First-principles data

Calculations on hexagonal TiMoSi (titanium molybdenum silicide) in P-62m with HSE06 hybrid DFT (remark: doubtful: it includes the strain energy of another functional's geometry) yield a formation energy of -0.64 eV per atom.

Calculations on hexagonal Sc2SnN (scandium tin nitride) in P63/mmc with PET-OMat-S (machine-learned potential) yield a volume of 17.2 Å³ per atom.

Calculations on a (10-10) slab of hexagonal Ba-Au compound BaAu5 in P6/mmm (thickness t = 12.0 Å) with r2SCAN meta-GGA yield a work function of 4.70 eV.

With SOGGA, we obtain for monoclinic Cd4HgS4Se in Cm a calculated band gap of 0.43 eV.

With r2SCAN+SOC, we obtain for trigonal Ca3Mg3Pd5AuGa6 in P31m (intermediate pair configuration) (remark: doubtful: it includes the strain energy of another functional's geometry) an interaction energy of the pair (negative for attraction) of 0.058 eV.

With SCAN+rVV10, we obtain for a sheet of trigonal HfTi2Te6 (hafnium titanium telluride) in P-31m (layer number N = 1) (remark: doubtful) a density of states within about 0.2 eV of the Fermi level of 0.439 states/eV per atom.

Calculations on a (10-10) slab of hexagonal Co-Ni compound Co3Ni in P63/mmc (thickness t = 8.5 Å) with PBEsol+DMFT yield a largest lasting moment of a d shell in the paramagnet of 1.248 μB, a largest instantaneous moment of a d shell of 1.755 μB and a mass enhancement of the quasiparticles of 2.729.

Calculations on a sheet of orthorhombic NbWSSe3 in Pmn21 (layer number N = 1) with r2SCAN+D3(BJ) (remark: doubtful) yield a work function of 5.63 eV.

Calculations on a neutral v_Hf center (site 1 of 2) in a sheet of Hf3PtS8 (hafnium platinum sulfide) (36-atom supercell, referenced to the pure elements) with GGA-PBEsol yield a formation energy of 7.12 eV.

With HISS, we obtain for a sheet of HfZrTi2S8 in C2/m (2 layers) an electron affinity of 5.47 eV.

With HISS, we obtain for the (11-20) surface of ZnMoN2 in P63/mmc (7.2 Å film) (remark: doubtful: it includes the strain energy of another functional's geometry) a surface energy of 2.78 J/m².

Calculations on a neutral O_i center in orthorhombic ordered Ga0.75Al0.25N in Fmm2 (32-atom supercell, referenced to the pure elements) with r2SCAN+D3(BJ) yield a formation energy of 1.68 eV.

Calculations on a neutral Co_Ni center (site 5 of 5) in orthorhombic Co-Ni compound Co3Ni5 in Pmm2 (supercell size: 32 atoms) with DFT-LDA yield a density of states within about 0.4 eV of the Fermi level of 1.263 states/eV per atom, a spin polarisation near the Fermi level of -60.28 %, a net spin moment of the cell of 32.88 μB and a largest spin moment on one atom of 1.628 μB.

Calculations on an As_Te center in tetragonal Rb2KTeH in P4/mmm (1/8 substitution) with HSE06 hybrid DFT yield a calculated widest gap near the Fermi level of 1.382 eV, a calculated gap between filled and empty levels of 1.254 eV and a net spin moment of the cell of 1 μB.

With r2SCAN meta-GGA, we obtain for Zn3GaAl12 in P4/mmm a lattice constant a of 3.974 Å and a lattice constant c of 15.93 Å.

Calculations on a Sn_Ga center in rhombohedral GaB4P5 in R3m (1/4 substitution) with r2SCAN meta-GGA yield a lattice constant a of 3.323 Å, a lattice constant c of 41.90 Å, a mean distance from the doped site to its 4 nearest neighbours of 2.395 Å and a change in volume per atom of 1.222 %.

With OFR2, we obtain for a (001) slab of triclinic Sn-Hg-Bi compound Sn2HgBi2 in P-1 (thickness t = 11.5 Å) a work function of 4.04 eV.

With HISS, we obtain for a (100) slab of tetragonal Mn-Fe-Sn compound MnFeSn4 in I422 (thickness t = 12.9 Å) a density of states within about 0.2 eV of the Fermi level of 0.344 states/eV per atom, a spin polarisation near the Fermi level of -21.57 % and a largest spin moment on one atom of 4.196 μB.

Calculations on a Ti_In center in a sheet of InCl3 (indium chloride) (1/8 substitution) with GGA-PBEsol yield an ionization potential of 5.23 eV.

With r2SCAN meta-GGA, we obtain for a (010) slab of triclinic Na3LiWO5 (sodium lithium tungsten oxide) in P-1 (thickness t = 11.4 Å) a calculated smallest direct gap of 3.676 eV.

Calculations on orthorhombic Ta3W2C5 (tantalum tungsten carbide) in Immm with GGA-PBEsol yield an elastic Debye temperature of 556.5 K.

With r2SCAN meta-GGA, we obtain for Zn substituting for Ge in Fe3Ge in Pm-3m (1 in 8) a density of states within about 0.4 eV of the Fermi level of 0.469 states/eV per atom, a spin polarisation near the Fermi level of -6.23 %, a net spin moment of the cell of 58.9 μB and a largest spin moment on one atom of 2.569 μB.

With optB88-vdW, we obtain for Br substituting for S (site 3 of 4) in Hf3NbS8 in P-3m1 (1 in 24) (remark: doubtful: it includes the strain energy of another functional's geometry) a substitution energy of 0.47 eV.

Calculations on a (100) slab of tetragonal Sr-Mg-Au compound SrMgAu5 in I-4m2 (thickness t = 7.1 Å) with GGA-PBEsol yield a density of states within about 0.2 eV of the Fermi level of 0.333 states/eV per atom.